Compound	Method	Result	measured
β-Al0.75In0.25GaO3/β-Al0.5Ga1.5O3 on β-Al0.5Ga1.5O3(001)	a dielectric-dependent hybrid with spin–orbit coupling	electron barrier from the first layer into the second -0.0133 eV; calculated first layer's gap 5.58 eV; calculated second layer's gap 5.55 eV	-
In0.6875Ga0.3125As0.5625P0.4375/InP interface on InP(001)	HSE06 with spin–orbit coupling	electron barrier from the first layer into the second 0.201 eV; hole barrier from the first layer into the second 0.298 eV; calculated first layer's gap 0.884 eV; calculated second layer's gap 1.38 eV	-
GaAs1−xSbx (x = 0.5)/AlAs1−xSbx (x = 0.5625) interface on InP(001)	HSE06 with spin–orbit coupling	electron barrier from the first layer into the second 0.366 eV; hole barrier from the first layer into the second 0.373 eV; calculated first layer's gap 0.741 eV; calculated second layer's gap 1.48 eV	-
Si/Ge on Si0.9375Sn0.0625(001)	HSE06 with spin–orbit coupling	electron barrier from the first layer into the second 0.588 eV; hole barrier from the first layer into the second -0.890 eV; calculated first layer's gap 0.918 eV; calculated second layer's gap 0.616 eV	the interface of Ge with Si: valence band offset = 0.17 eV (in size, disordered overlayer deposited at room temperature, same for both growth sequences); the interface of Si with Ge: conduction band offset = 0.12 eV (Si's edge is the higher, 298 K, n-n heterojunction, Ge grown on cleaved Si, capacitance-voltage)